First-principles data

Calculations on the reaction Zn(Me-amd)(C2H5)* → Zn(C2H5)* + Me-amd* on Ir(111) (Me-amd: N,N'-dimethylacetamidinate) with harmonic transition-state theory on rev-vdW-DF2 (remark: this method missed its lab check on barriers; no saddle was found on the path) yield a 200 °C forward rate constant, log10(k/s⁻¹) of 12.8, a 300 °C forward rate constant, log10(k/s⁻¹) of 13.0, a 400 °C forward rate constant, log10(k/s⁻¹) of 13.1, a log10 kb (s⁻¹ per site, unit coverages) at 300 °C of 6.3 and a log10 of the reaction probability per incident gas molecule at 300 °C of 0.0.

Calculations on the reaction Ru(CH2CHCHCH2)(PhEt)* + O* → Ru(cyclo[C(CHCH3)CHCHCHCHCH])(CH2CHCHCH2)* + OH* on Ru(10-11) (PhEt: ethylbenzene) with harmonic transition-state theory on rev-vdW-DF2 (remark: this method missed its lab check on barriers; the barrier may be far too high, as the path may not begin at the reactant's lowest pose) yield a log10 k_fwd (s⁻¹ per site, unit coverages) at 200 °C of -2.2, a log10 k_fwd (s⁻¹ per site, unit coverages) at 300 °C of 0.4 and a log10 k_fwd (s⁻¹ per site, unit coverages) at 400 °C of 2.2.